Calculated properties

formula & space group & system & method & remark & result \\
\hline
surface-hydroxylated (0001) α-Al$_{2}$O$_{3}$ (areal density of bridging OH = 15.3 nm⁻²) & - & Ga atom (bonded to Cl, and to O of the surface) of intact adsorbed GaCl, coverage 0.73 per nm² & r2SCAN ΔSCF on r2SCAN+rVV10 geometries & not checked against measurements; partly dissociated, with a bond stretched by over 18% & ΔE$_{B}$(Ga 2p3/2) relative to Cl-bonded Ga in GaCl gas -3.74 eV; initial-state component of the Ga 2p3/2 binding energy shift with respect to Ga bound to Cl in gaseous GaCl -2.37 eV; final-state relaxation contribution to the Ga 2p3/2 chemical shift from gallium bonded to chlorine in the free GaCl molecule -1.37 eV \\
a-Si$_{3}$N$_{4}$ with 4.3 NH$_{2}$/nm² and 4.3 NH/nm² & - & surface Si atom (bonded to 4 N, and to O of the adsorbate; 1.7 Å below the adsorbate-free surface's top heavy atom) beside intact adsorbed O3, coverage 0.86 per nm² & HSE06 ΔSCF on r2SCAN+rVV10 geometries & its lab check passed, but had no case like this; one small patch, and a learned potential made the glass; the surface is metastable, as it has a lower form; at best metastable, as a reacted form is lower & E$_{B}$(Si 2p3/2) (adsorbate-free surface E$_{vac}$ = 0, calibrated to one experimental line) 105.69 eV; ΔE$_{B}$(Si 2p3/2) relative to the substrate line 0.42 eV \\
O–O pair (neutral atoms, isolated) & - & lowest electronic state found, spin-unrestricted & scalar-relativistic r2SCAN & the basis may hold a barely bound electron too tightly & S² expectation value at an internuclear distance of 0.7 Å 2.00 \\
zinc-blende ZnS & - & $\mathrm{Cl_{S}}$ center, in its lowest form at each charge & DD-r2SCAN & not checked against measurements & defect relaxation volume in charge state +1 at E$_{F}$ = E$_{VBM}$ 8.2 Å^3; relaxation volume ΔV$_{rel}$ of the +1 charge state, Fermi energy at the conduction band edge 18.1 Å^3; biaxial strain coefficient of the formation energy ((001) plane, tensile strain positive) in charge state +1, Fermi energy at the valence-band maximum -33 meV/%; rate of change of formation energy with axial tensile strain, stress applied along [110] only, charge +1, electron chemical potential at the valence band maximum -17 meV/% \\
isolated neutral Mn–Co diatomic system & - & lowest electronic state found & scalar-relativistic r2SCAN & - & energy of the next electron configuration found above the lowest at 1.3 Å separation 0.09 eV; energy of the next electron configuration found above the lowest at 1.4 Å separation 0.38 eV; energy of the next electron configuration found above the lowest at 1.5 Å separation 0.45 eV; energy of the next electron configuration found above the lowest at 1.6 Å separation 0.39 eV; energy of the next electron configuration found above the lowest at 1.8 Å separation 0.59 eV; energy of the next electron configuration found above the lowest at 2 Å separation 0.17 eV \\
a-GaZnO (Ga:Zn = 1:5) & - & Zn atom (bonded to 5 O; 3.81 Å from the defect) at an O vacancy holding one H (charge +1; as H on metal; the missing O was bonded to 1 Ga and 2 Zn; nearest metals Ga at 1.9 Å, Zn at 2.0 Å, Zn at 2.6 Å, Zn at 2.8 Å and Zn at 2.9 Å) & r²SCAN & not checked against measurements; a learned potential made the glass; includes a lasting rearrangement of the glass; without the cell's charged background, about 0.2 eV higher per unit of positive charge; with the core hole its sign may differ & initial-state zinc 1s core-electron binding energy minus its mean value in the film without defects -0.05 eV; initial-state Zn 1s core-level binding energy shift relative to the same atom in the defect-free structure 0.21 eV \\
PbRh & P6/mmm & r2SCAN structure & HSE & - & mean Fermi velocity v$_{F}$ 10.3 ×10⁵ m/s \\
N vacancy near the interface of a Si$_{3}$N$_{4}$ layer on the polar faces of Al$_{0.25}$Ga$_{0.75}$N & - & 1.4 Å into the Al0.25Ga0.75N from interface 1, the metal face, (0001), of Al0.25Ga0.75N against Si3N4, total charge +2, reaction: H in the N vacancy → the vacancy + H on a nearby anion & r²SCAN & one path at one site in one model; not checked against measurements & ΔE‡ (forward) 2.25 eV \\